PBEsol gives the Cl_O defect (site 7 of 7) in calcium manganese pyrophosphate (P-1) (1 in every 28 substituted) a net spin magnetisation per cell of 19 μB and a highest spin magnetic moment among all atomic sites of 4.312 μB.

r2SCAN gives the Mo_In defect in indium antimonide (P3m1) (1 in every 18 substituted) (remark: doubtful: the moment doesn't fit the electron count, so bands are partly filled on this k-mesh) a net spin magnetisation per cell of 2.753 μB and a highest spin magnetic moment among all atomic sites of 2.255 μB.

PBEsol predicts that the Cl_S defect (next to 3 Cr and 1 Mg) in Cr3InMg2S8 (R-3m) (1 in every 16 substituted) (remark: not the ground state; doubtful: the moment doesn't fit the electron count, so bands are partly filled on this k-mesh) has a net spin magnetisation per cell of 18.53 μB and a highest spin magnetic moment among all atomic sites of 2.909 μB.

PBEsol gives a neutral As-on-Cl antisite in Sr2AsCl (R-3m) (28-atom cell) (remark: doubtful: the moment doesn't fit the electron count, so bands are partly filled on this k-mesh) a net spin magnetisation per cell of 1.408 μB and a highest spin magnetic moment among all atomic sites of 0.327 μB.

PBEsol+SOC predicts that a neutral Mg vacancy (site 2 of 3) in Mg3Cd3S2Se4 (Cm) (36-atom cell) (remark: doubtful: the moment doesn't fit the electron count, so bands are partly filled on this k-mesh) has a net spin magnetisation per cell of 1.688 μB, a highest spin magnetic moment among all atomic sites of 0.211 μB and a magnitude of the largest atomic orbital magnetic moment of 0.019 μB.

WC predicts that the La_Ba defect in Ba2CaS3 (P-3m1) (doped with 25% lanthanum) (remark: doubtful) has a net spin magnetisation per cell of 0.000 μB and a highest spin magnetic moment among all atomic sites of 0.000 μB.

r2SCAN predicts that the neutral Ag_I defect in AgBa2IO6 (R-3) (40-atom host supercell) (remark: doubtful) has a net spin magnetisation per cell of 2 μB and a highest spin magnetic moment among all atomic sites of 0.188 μB.

OFR2 gives the C_N defect in uranium nitride chloride (P4/nmm) (1 in every 8 substituted) a net spin magnetisation per cell of 15 μB and a highest spin magnetic moment among all atomic sites of 1.913 μB.

HSE06 predicts that the Mo_Ti defect in InIrRhTi (I-4m2) (1 in every 8 substituted) (remark: doubtful) has a net spin magnetisation per cell of 1.214 μB.

r2SCAN+D4 predicts that the neutral V_Ga defect in BiGa2O8Sb (Cmmm) (48-atom host supercell) has a net spin magnetisation per cell of 3 μB and a highest spin magnetic moment among all atomic sites of 0.757 μB.

BEEF-vdW predicts that the Ta_Nb defect in Mn2NbZr (Fm-3m) (1 in every 8 substituted) (remark: doubtful) has a net spin magnetisation per cell of 3.517 μB.

LDA gives the neutral F_i defect in AgF6KRu (P312) (27-atom host supercell) a net spin magnetisation per cell of 7 μB and a highest spin magnetic moment among all atomic sites of 1.563 μB.

PBEsol gives the neutral Ca_Sb defect in BiCa2O6Sb (R3) (40-atom host supercell) a net spin magnetisation per cell of 3 μB and a highest spin magnetic moment among all atomic sites of 0.286 μB.

PBEsol predicts that the Mn_Al defect (site 3 of 3) in aluminum tetraoxycarbide (Cmc21) (1 in every 24 substituted) has a net spin magnetisation per cell of 4 μB and a highest spin magnetic moment among all atomic sites of 3.251 μB.

r2SCAN+rVV10 gives the As_Te defect (site 1 of 4) in MoSe2TaTe2 (P3m1) (1 in every 12 substituted) (remark: doubtful) a net spin magnetisation per cell of 4.933 μB and a highest spin magnetic moment among all atomic sites of 0.539 μB.

r2SCAN predicts that the Si_O defect (6-fold site) in A-lanthanum oxide (doped with 5.56% silicon) has a net spin magnetisation per cell of 2 μB.

r2SCAN predicts that the neutral Hg_Cu defect in Cu2HgO4 (I41/amd) (28-atom host supercell) has a net spin magnetisation per cell of 1 μB and a highest spin magnetic moment among all atomic sites of 0.225 μB.

LDA predicts that a neutral Mn vacancy in a sheet of MnSnS4 (36-atom cell) (remark: doubtful: the moment doesn't fit the electron count, so bands are partly filled on this k-mesh) has a net spin magnetisation per cell of 11.92 μB and a highest spin magnetic moment among all atomic sites of 3.040 μB.

PBEsol predicts that the neutral Co_Br defect in Br2CoH4O2 (C2/m) (27-atom host supercell) has a net spin magnetisation per cell of 9 μB and a highest spin magnetic moment among all atomic sites of 2.397 μB.

PBEsol predicts that the Mn_V defect in scheelite-type scandium vanadate (I41/a) (1 in every 4 substituted) has a net spin magnetisation per cell of 2 μB and a highest spin magnetic moment among all atomic sites of 1.452 μB.

HSE06 predicts that Al substituting for Sn in Cd3ZnSn2O8 (Imm2) (1 in 4) (remark: doubtful) has a net spin magnetisation per cell of 1 μB.

TASK gives the Se_N defect in Al6C3N2 (R-3m) (1 in every 8 substituted) (remark: doubtful) a net spin magnetisation per cell of 0.125 μB and a highest spin magnetic moment among all atomic sites of 0.006 μB.

PBEsol gives the neutral V_B defect (site 1 of 2) in B2Ba2ClO6Y (P21/m) (48-atom host supercell) a net spin magnetisation per cell of 1 μB and a highest spin magnetic moment among all atomic sites of 0.272 μB.

r2SCAN+D3(BJ) predicts that the neutral V_I defect (site 1 of 2) in Ba2I6KTl (R3) (30-atom host supercell) has a net spin magnetisation per cell of 1 μB and a highest spin magnetic moment among all atomic sites of 0.229 μB.